Calculated properties

Crystal  Space group  System  Functional  Remark  Result
L12 Pd3Sn  Pm-3m  Ru substituting for Sn, 1 in 8  r2SCAN+rVV10  doubtful: the moment doesn't fit the electron count, so bands are partly filled on this k-mesh  net μ_spin per cell 4.297 μB; highest spin moment of any atom 2.614 μB
InTi₄N  P2₁/m  -  r²SCAN  -  lattice constant a 4.403 Å; b 5.843 Å; c lattice constant 7.412 Å
Ni7Al  I4/mmm  -  PBEsol  -  density of states within about 0.2 eV of the Fermi energy 1.277 states/eV per atom; spin polarisation near the Fermi level -68.68 %; isotropic shear modulus μ (Hill approximation) 100.6 GPa; Young's modulus (Voigt–Reuss–Hill average) 261.4 GPa; elastic stiffness c11 294.4 GPa; elastic stiffness c12 175.1 GPa
Al4B2N2AsP3  P1  -  LAK  doubtful: it includes the strain energy of another functional's geometry  Al₂BNP₂–Al₂BNAs₂ mixing energy (Cm endmembers as reference) -2.386 meV/atom